Computed values

* Fr$_{4}$CaP$_{2}$ (space group R-3m): PET-MAD-S 1.6 (machine-learned potential) B$_{0}$ 14 GPa
* In3Al2P5 (space group C2/m): PET-OMat-S (machine-learned potential) B$_{0}$ 81 GPa
* Li7Cu (space group Fmmm): DFT (PBEsol) B$_{0}$ 20 GPa
* H$_{2}$Zn$_{2}$O$_{3}$ (space group P-3m1): BEEF-vdW B$_{0}$ 40 GPa